HSE06 predicts that As_Mg in MgO (electrically neutral, paramagnetic with 1 unpaired e⁻) has a smallest eigenvalue of the on-site force-constant matrix of As of 7.8 eV/Å², an on-site force constant of As along the intermediate principal axis of 7.8 eV/Å² and an As self-force constant along the stiffest principal axis of 18.3 eV/Å².